Within ωB97M-V/SMD//B3LYP-D4 with no outer waters, aqueous [CrO2(C6H7O7)(OH)] (tetrahedral, singlet, ligand bound by 1 alcohol O, protonated at carboxyl O ×3; ligand, in any protonation state: citrate) is found to have a partial charge on Cr from IAO population analysis of 1.47 e, an IAO-based charge of coordinated citrate of -0.30 e, an average IAO charge per oxo ligand of -0.44 e, a hydroxo ligand charge q(OH) from IAO population analysis of -0.28 e and an IAO partial charge of the most positively charged hydrogen atom of 0.439 e.